Simulation summary

crystal  space group  system  functional  remark  formation energy with Fermi level in mid gap [eV]
Zn$_4$TeSe$_3$  P$\bar{4}$3m, #215  Se-on-Zn antisite defect (Se$_{\mathrm{Zn}}$), optimal growth conditions for forming the defect  r2SCAN+rVV10 with HSE06 band edges  further charges may be stable  2.57
MgGeAs$_2$  I$\bar{4}$2d, #122  Mg-on-Ge antisite defect (Mg$_{\mathrm{Ge}}$), optimal growth conditions for forming the defect  r2SCAN with HSE06 band edges  further charges may be stable  1.30
La$_3$Cu$_3$Bi$_4$  I$\bar{4}$3d, #220  interstitial Bi (Bi$_{\mathrm{i}}$), optimal growth conditions for forming the defect  r2SCAN+rVV10 with HSE06 band edges  -  3.85
MgZn$_7$O$_8$  Cm, #8  Zn-site Nd (Nd$_{\mathrm{Zn}}$), under growth conditions most conducive to the defect, on the 2a site at (0.09, 0, 0.67)  r2SCAN with HSE06 band edges  -  -0.03
β-Ga$_2$Se$_3$  Cc, #9  Se-site As (As$_{\mathrm{Se}}$), under growth conditions most conducive to the defect, on the 4a site at (0.16, 0.08, 0.38)  r2SCAN with HSE06 band edges  further charges may be stable  0.55
Mg2GeSe4  Pnma  F on Se's site, site 8d at 0.17 0.52 0.25, in the growth that favours it most  r2SCAN with HSE06 band edges  -  1.87
KErO$_2$  R$\bar{3}$m, #166  Er-site Tb (Tb$_{\mathrm{Er}}$), optimal growth conditions for forming the defect  r2SCAN with HSE06 band edges  -  -0.02
Y$_3$IrO$_6$  R$\bar{3}$, #148  Ir-on-Y antisite defect (Ir$_{\mathrm{Y}}$), optimal growth conditions for forming the defect  r2SCAN with HSE06 band edges  -  1.88